DFT results

GaP (F-43m) at a substitutional Be doping level of 3.9×10²⁰ cm⁻³ (Ga-site dopant fraction x = 1.56%) (neutral dopants in a periodic supercell, undoped r2SCAN lattice parameters, without SOC) was studied in LAK on r2SCAN geometries (remark: not checked against measurements), where its free-hole-to-acceptor ratio p/N_A equals 1.
silicon (space group Fd-3m) substitutionally doped with indium to 3.9×10²⁰ atoms/cm³ (0.781 atomic percent) (neutral dopants in a periodic supercell, undoped r2SCAN lattice parameters, without SOC) was studied in TASK on r2SCAN geometries (remark: not checked against measurements), where its free-hole-to-acceptor ratio p/N_A equals 1.
heavily zinc-doped GaP (F-43m, 1.5×10²¹ dopant atoms/cm³ on 6.25% of the gallium sites) (neutral dopants in a periodic supercell, undoped r2SCAN lattice parameters, without SOC) was studied in TASK on r2SCAN geometries (remark: not checked against measurements), where its free-hole-to-acceptor ratio p/N_A equals 1.
Within TASK on r2SCAN geometries, heavily carbon-doped BAs (F-43m, 1.1×10²¹ dopant atoms/cm³ on 3.12% of the arsenic sites) (neutral dopants in a periodic supercell, undoped r2SCAN lattice parameters, without SOC) (remark: not checked against measurements) is found to have a free-hole-to-acceptor ratio p/N_A of 1.